First-principles data

HfPdNi [I4mm]; PET-OMat-S (machine-learned potential); GH 45.68 GPa; Young's modulus (Voigt–Reuss–Hill average) 124.7 GPa; elastic constant C11 183.4 GPa; elastic constant C12 150.9 GPa; elastic constant C13 121.2 GPa; elastic constant C33 237.7 GPa
Sc3Pt2Zn [P4/mmm]; PBEsol; cell volume per atom 17.5 A^3/atom
Ta2AlC [R-3m]; r²SCAN; electronic DOS in a window of about ±0.2 eV centered on the Fermi energy 0.656 states/eV per atom; Fermi-surface average of vF 4.210 10⁵ m/s; isotropically averaged Drude plasma energy 5.274 eV; intraband plasma frequency ωp (E ∥ ab) 5.378 eV; ωp ∥ c 5.058 eV; bulk resistivity × MFP, directional mean 9.144 10⁻¹⁶ Ω m²
Na2SnBr4 [Cmmm]; r²SCAN (remark: without LO-TO splitting); highest Γ-point phonon frequency 182 cm-1